First-principles data

r²SCAN gives IrCo2NiSi8 [C2/m] an Ir-site bond length averaged over the 8 nearest neighbours of 2.437 Å. GGA-PBEsol gives Ir3AuAlB7 [Pm] an Ir-site bond length averaged over the 8 nearest neighbours of 2.233 Å. GGA-PBEsol gives RuIr3Si8 [C2/m] an Ir-site bond length averaged over the 8 nearest neighbours of 2.460 Å. GGA-PBE gives IrCoNi2Si8 [Cm] an Ir-site bond length averaged over the 8 nearest neighbours of 2.454 Å.